Calculated properties

1. MgAl₂Ga (I4̄m2, #119), fixed MgIn₂Ga cell: DFT-PBEsol density of states within about 0.2 eV of the Fermi level 0.432 states/eV per atom, mean Fermi velocity 11.58 10⁵ m/s
2. Cu₅WSi₄ (P4/mmm, #123): DFT-PBEsol (remark: doubtful) density of states within about 0.2 eV of the Fermi level 0.467 states/eV per atom
3. Ag5Al4 (P-1), +1.5% uniaxial strain along [001]: AM05 density of states within about 0.2 eV of the Fermi level 0.226 states/eV per atom
4. Mo₃Co₂Cu₃ (R32, #155): r²SCAN-L density of states within about 0.2 eV of the Fermi level 0.994 states/eV per atom
5. hexagonal HfB₂, uniaxially strained by +2% along [0001]: DFT-PBEsol density of states within about 0.2 eV of the Fermi level 0.101 states/eV per atom, energy relative to the unstrained cell 5.019 meV/atom, uniaxial stress, positive in tension 8.414 GPa
6. YRu₃Ni₂ (P6/mmm, #191): DFT-r2SCAN density of states within about 0.2 eV of the Fermi level 0.988 states/eV per atom
7. Co₂C (P3̄1m, #162), fixed Co₂N cell: DFT-r2SCAN density of states within about 0.2 eV of the Fermi level 1.044 states/eV per atom
8. HfAu₄Zn (F4̄3m, #216): DFT-HSE06 density of states within about 0.2 eV of the Fermi level 0.244 states/eV per atom
9. WRh₂Al (P4/mmm, #123), -1% biaxial strain parallel to (100): vdW-DF-cx density of states within about 0.2 eV of the Fermi level 0.298 states/eV per atom, mean Fermi velocity 6.184 10⁵ m/s
10. TiV₂SSe₅ (P3m1, #156): r²SCAN+SOC density of states within about 0.2 eV of the Fermi level 0.441 states/eV per atom, largest spin moment on one atom 1.343 μB, largest orbital moment on one atom, in size 0.025 μB
11. RhNi₄ (I4/mmm, #139), +2% biaxial strain parallel to (001): DFT-PBEsol density of states within about 0.2 eV of the Fermi level 1.711 states/eV per atom, spin polarisation near the Fermi level -50.84 %, largest spin moment on one atom 0.660 μB, orbital moment of the most magnetic element 0.054 μB, energy relative to the unstrained cell 6.920 meV/atom, mean in-plane stress, positive in tension 4.617 GPa
12. WMoSi₃C₅ (R3m, #160), -4.5% biaxial strain parallel to (0001): DFT-PBEsol density of states within about 0.2 eV of the Fermi level 0.438 states/eV per atom, energy relative to the unstrained cell 76.87 meV/atom, mean in-plane stress, positive in tension -25.18 GPa
13. MoCr4Al (F-43m), +0.75% uniaxial strain along [110]: DFT (LDA) density of states within about 0.2 eV of the Fermi level 0.654 states/eV per atom
14. EuHgPb (P6₃mc, #186): PBEsol+U density of states within about 0.2 eV of the Fermi level 0.190 states/eV per atom, spin polarisation near the Fermi level 35.44 %, largest spin moment on one atom 6.755 μB
15. MgAu₂Al (Fm3̄m, #225): DFT-HSE06 density of states within about 0.2 eV of the Fermi level 0.211 states/eV per atom, mean Fermi velocity 16.13 10⁵ m/s
16. Fe₆Co₂PdNi (P4mm, #99): DFT-PBEsol density of states within about 0.2 eV of the Fermi level 0.836 states/eV per atom, spin polarisation near the Fermi level -50.49 %, largest spin moment on one atom 2.937 μB
17. Ag₃NO₄ (P4̄3m, #215): DFT-PBEsol density of states within about 0.2 eV of the Fermi level 0.109 states/eV per atom
18. hexagonal ZrO (P6̄2m, #189), under biaxial strain of +1.5% in the (0001) plane, other dimensions fixed: MGGAC density of states within about 0.2 eV of the Fermi level 0.028 states/eV per atom
19. PdPb₄ (Ccce, #68): LDA (VWN) (remark: doubtful) density of states within about 0.2 eV of the Fermi level 0.397 states/eV per atom
20. AuCuZn₂ (Pmmn, #59), -0.8% biaxial strain parallel to (001): DFT (LDA) density of states within about 0.2 eV of the Fermi level 0.293 states/eV per atom
21. Ca2V2S3O3 (Fmm2): DFT-PBEsol (remark: not the ground state) density of states within about 0.2 eV of the Fermi level 0.395 states/eV per atom, spin polarisation near the Fermi level 72.32 %
22. MnP-type PdSn, uniaxially strained by -1.6% along [010]: DFT-PBEsol density of states within about 0.2 eV of the Fermi level 0.238 states/eV per atom
23. IrRh₃ (Pm3̄m, #221): DFT-r2SCAN density of states within about 0.2 eV of the Fermi level 1.230 states/eV per atom, mean Fermi velocity 4.962 10⁵ m/s, shear modulus (Hill average) 182.3 GPa, Young's modulus (Hill average) 456.7 GPa, elastic constant C11 495.3 GPa, elastic constant C12 213.9 GPa
24. Pd₄In₃ (I4/mmm, #139), fixed Ag₄In₃ cell: DFT (LDA) (remark: doubtful) density of states within about 0.2 eV of the Fermi level 0.418 states/eV per atom
25. LiMgPtPb (F4̄3m, #216): DFT (LDA) density of states within about 0.2 eV of the Fermi level 0.264 states/eV per atom, mean Fermi velocity 9.655 10⁵ m/s
26. Sc₃RhPd₂Ga₃ (P6̄2m, #189): HISS+SOC density of states within about 0.2 eV of the Fermi level 0.473 states/eV per atom
27. LaCuO3 (R-3c), +1% biaxial strain in the (0001) plane: DFT-PBEsol density of states within about 0.2 eV of the Fermi level 0.274 states/eV per atom, energy relative to the unstrained cell 1.550 meV/atom
28. CrSi (P2₁/c, #14), uniaxially strained by -2% along [100]: DFT-PBEsol density of states within about 0.2 eV of the Fermi level 0.651 states/eV per atom, energy relative to the unstrained cell 5.673 meV/atom, uniaxial stress, positive in tension -7.882 GPa
29. CoReAs₂ (P6₃/mmc, #194): DFT (LDA) density of states within about 0.2 eV of the Fermi level 0.659 states/eV per atom
30. Sr₂CaRuO₆ (I4/m, #87): DFT-r2SCAN density of states within about 0.2 eV of the Fermi level 0.313 states/eV per atom, spin polarisation near the Fermi level 99.99 %, largest spin moment on one atom 1.207 μB
31. SrAuSn2 (Cmcm): vdW-DF-cx density of states within about 0.2 eV of the Fermi level 0.354 states/eV per atom
32. UCu₂Ge₂ (P4/nmm, #129): DFT-r2SCAN (remark: doubtful: the cells may be in different spin or electronic states, so their differences needn't come from the stated change) density of states within about 0.2 eV of the Fermi level 0.698 states/eV per atom, spin polarisation near the Fermi level 51.66 %, largest spin moment on one atom 2.466 μB; vs experiment: UCu2Ge2 (ThCr2Si2 type, I4/mmm): ordered moment = 1.6 μB (for U)